First-principles data

We ran RPBE on Co substituting for Al at the coincidence interface of Al-terminated θ-CuAl2(001) with Ti(0001) (one solute atom per 1.08 nm², matched at 3:15 surface cells, rotated by 15°, Ti strained by 0.1% and -3.6%) (remark: the same calculation in r2SCAN missed its lab check; an idealized interface, with no sites tried inside the Ti; the partner has distorted; may depend strongly on the coverage; the interface was relaxed in a higher electronic state; the conductor would break within itself first; the fracture surfaces are metastable) and found that its Rice-Wang change in the work of separation per solute atom (negative if embrittling) (solute on the Ti fracture surface) is 0.69 eV. When Ru at the Σ9 (114)[1-10] symmetric tilt grain boundary in fcc Cu (one solute atom per 1.08 nm²) is calculated with r²SCAN (remark: only its sign was checked against measurements), the Rice-Wang change in the work of separation per solute atom (negative if embrittling) (solute at its most stable site on either fracture surface) is 0.37 eV and the change in the work of separation per area (solute at its most stable site on either fracture surface) is 0.05 J/m². When H at the Cu/β-Si<sub>3</sub>N<sub>4</sub> coincidence phase boundary, (111) plane of Cu against (0001) plane of β-Si<sub>3</sub>N<sub>4</sub> (area per solute 0.50 nm², supercell with 9:1 surface cells, rotation angle 0°, in-plane strains in Si<sub>3</sub>N<sub>4</sub> of -0.3% and -0.3%) is calculated with RPBE (remark: the same calculation in r2SCAN missed its lab check; an idealized interface, with no sites tried inside the Si3N4; the conductor would break within itself first; the fracture surfaces are metastable; holds only for this coverage, as the guest rebuilds the face; includes a transfer of charge that parted faces wouldn't have), the Rice-Wang change in the work of separation per solute atom (negative if embrittling) (solute on the Si3N4 fracture surface) is -1.11 eV. We ran RPBE on interfacial P at coincident Ir(111)/TiN(001) (area per solute 1.02 nm², supercell with 16:11 surface cells, rotation angle 4.3°, in-plane strains in TiN of 3.6% and 0.3%) (remark: the same calculation in r2SCAN missed its lab check; an idealized interface, with no sites tried inside the TiN) and found that its Rice-Wang change in the work of separation per solute atom (negative if embrittling) (solute on the TiN fracture surface) is 0.11 eV. When Cl at the fcc Au Σ5 (210)[001] symmetric tilt GB (solute coverage of one atom per 0.76 nm²) is calculated with GGA-PBEsol (remark: only its sign in r2SCAN was checked against measurements), the Rice-Wang change in the work of separation per solute atom (negative if embrittling) (solute left where the cleavage finds it) is -1.44 eV. When magnesium substituting for aluminum at the Σ5 (310)[001] symmetric tilt grain boundary in θ-CuAl<sub>2</sub> (solute coverage of one atom per 0.91 nm²) is calculated with GGA-PBEsol (remark: not checked against measurements), the Rice-Wang change in the work of separation per solute atom (negative if embrittling) (solute left where the cleavage finds it) is 0.06 eV. When W replacing Ni at the (101) twin boundary in NiSi with the MnP structure (solute coverage of one atom per 1.01 nm²) is calculated with GGA-PBEsol (remark: not checked against measurements; the fracture surfaces are metastable), the Rice-Wang change in the work of separation per solute atom (negative if embrittling) (solute at its most stable site on either fracture surface) is -0.96 eV. We ran GGA-PBEsol on Mn-substituted Si site at the tetragonal MoSi<sub>2</sub>(110)–β-Si<sub>3</sub>N<sub>4</sub>(0001) coincidence-lattice interface (area per solute 0.53 nm², supercell with 3:1 surface cells, rotation angle 29.9°, in-plane strains in Si<sub>3</sub>N<sub>4</sub> of 3.1% and 2.8%) (remark: the same calculation in r2SCAN missed its lab check; an idealized interface, with no sites tried inside the Si3N4; the fracture surfaces are metastable) and found that its Rice-Wang change in the work of separation per solute atom (negative if embrittling) (solute on the MoSi2 fracture surface) is -0.03 eV. We ran r²SCAN on Fe at the Σ19 (116)[1-10] symmetric tilt grain boundary in bcc Mo (one solute atom per 0.61 nm²) (remark: only its sign was checked against measurements) and found that its Rice-Wang change in the work of separation per solute atom (negative if embrittling) (solute at its most stable site on either fracture surface) is 0.04 eV and its change in the work of separation per area (solute at its most stable site on either fracture surface) is 0.01 J/m². We ran RPBE on Ru solute at the Σ9(221)[1-10] STGB in fcc Rh (solute coverage of one atom per 0.87 nm²) (remark: only its sign in r2SCAN was checked against measurements) and found that its Rice-Wang change in the work of separation per solute atom (negative if embrittling) (solute at its most stable site on either fracture surface) is -0.05 eV. When W substituting for Cu at the coincidence interface of Al-terminated θ-CuAl<sub>2</sub>(001) with N-terminated WC-type TaN(0001) (area per solute 1.08 nm², supercell with 3:15 surface cells, rotation angle 15°, in-plane strains in TaN of 0.1% and -3.7%) is calculated with r²SCAN (remark: this method missed its lab check; an idealized interface, with no sites tried inside the TaN; the fracture surfaces are metastable; a lower, rearranged form isn't counted; may depend strongly on the coverage; the conductor would break within itself first), the Rice-Wang change in the work of separation per solute atom (negative if embrittling) (solute on the CuAl2 fracture surface) is -0.41 eV and the change in the work of separation per area (solute on the CuAl2 fracture surface) is -0.06 J/m². We ran RPBE on Mo substituting for Cu at the coincidence interface of Al-terminated θ-CuAl2(001) with O-terminated α-quartz SiO2(0001) (one solute atom per 1.08 nm², matched at 3:5 surface cells, rotated by 15°, SiO2 strained by 3.5% and -0.4%) (remark: the same calculation in r2SCAN missed its lab check; an idealized interface, with no sites tried inside the SiO2; the partner has distorted; the conductor would break within itself first; the fracture surfaces are metastable; the bare oxygen-rich face may have a lower form) and found that its Rice-Wang change in the work of separation per solute atom (negative if embrittling) (solute on the CuAl2 fracture surface) is 0.60 eV. We ran RPBE on Co in place of Si at the coincidence-lattice heterointerface of C54 TiSi<sub>2</sub>(001) and Si-terminated 3C-SiC(111) (1 solute per 0.59 nm², 3:7 surface-cell coincidence, twist 10.7°, SiC strain 1.6% and 1%, axes set so that a < b < c) (remark: the same calculation in r2SCAN missed its lab check; an idealized interface, with no sites tried inside the SiC) and found that its Rice-Wang change in the work of separation per solute atom (negative if embrittling) (solute on the TiSi2 fracture surface) is 0.18 eV. When Pd at the coincidence boundary between Cu (001) and TiN (001) (area per solute 0.83 nm², supercell with 13:9 surface cells, rotation angle 33.7°, in-plane strains in TiN of 1.5% and 1.5%) is calculated with RPBE (remark: the same calculation in r2SCAN missed its lab check; an idealized interface, with no sites tried inside the TiN), the Rice-Wang change in the work of separation per solute atom (negative if embrittling) (solute on the Cu fracture surface) is 0.25 eV. When B_Si at the coincidence-site-lattice interface between Si-terminated NiSi<sub>2</sub>(111) and O-terminated α-quartz SiO<sub>2</sub>(0001) (area per solute 0.88 nm², supercell with 7:4 surface cells, rotation angle 19.1°, in-plane strains in SiO<sub>2</sub> of 2.4% and 2.4%) is calculated with RPBE (remark: the same calculation in r2SCAN missed its lab check; an idealized interface, with no sites tried inside the SiO2; the partner has distorted; the conductor would break within itself first; the bare oxygen-rich face may have a lower form), the Rice-Wang change in the work of separation per solute atom (negative if embrittling) (solute on the NiSi2 fracture surface) is 0.13 eV. We ran GGA-PBEsol on Zr at the coincidence interface of Ir(111) with Ta-terminated WC-type TaN(0001) (one solute atom per 1.02 nm², matched at 16:13 surface cells, rotated by 13.9°, TaN strained by 2.7% and 2.7%) (remark: the same calculation in r2SCAN missed its lab check; an idealized interface, with no sites tried inside the TaN; the conductor would break within itself first) and found that its Rice-Wang change in the work of separation per solute atom (negative if embrittling) (solute on the TaN fracture surface) is 2.12 eV.